Computed values

Crystal  Space group  Case  Method  Result
dimagnesium carbide  Fm-3m  -1.5% biaxial strain in the (001) plane  PBEsol+D3(BJ)  mean electron mass 0.25 m_e
C8H18N2Te4  C2/m  +1.5% biaxial strain in the (100) plane, other dimensions held  HSE12  calculated smallest direct gap 2.034 eV; hole mass (harmonic mean over directions) 0.993 m_e
ScI3  P63/m  -  PBEsol+U  lowest optical phonon at the zone centre (negative if imaginary) 29.38 cm⁻¹
L12 Fe3Ga  -  spins up-up-down  HSE06 hybrid DFT  calculated band gap 0.0 eV
C28H12F4N4O2S2  P-1  at 4 GPa  SCAN0  calculated band gap 1.5 eV
Zr2VSSe5  P3m1  -  r²SCAN+D3(BJ)  energy of formation -1.3 eV/atom
Na3Ag3As2  R-3m  +3.6% uniaxial strain along [1-100], other dimensions held  HSE06 hybrid DFT  calculated smallest direct gap 1.124 eV; energy relative to the unstrained cell 4.727 meV/atom; uniaxial stress, positive in tension 1.591 GPa
GaB2N2As  Fmm2  -  HSE06 hybrid DFT  calculated band gap 1.5 eV